{"compound": "Cs2AgIrCl6", "space_group": "Fm-3m, No. 225", "method": "DFT (r2SCAN)", "electron effective mass m* [m₀]": 0.41}
{"compound": "TiTaAlC", "space_group": "P63mc, No. 186", "method": "DFT (r2SCAN)", "volume per atom [Å³/atom]": 14}
{"compound": "RbNaHgF6", "space_group": "P312, No. 149", "system": "lattice parameters set to CsNaHgF6 values", "method": "HISS+SOC", "remark": "doubtful", "computed lowest direct bandgap [eV]": 1.493}
{"compound": "GaAsSiS", "space_group": "P3m1, No. 156", "method": "evGW@r2SCAN", "computed lowest direct bandgap [eV]": 2.593}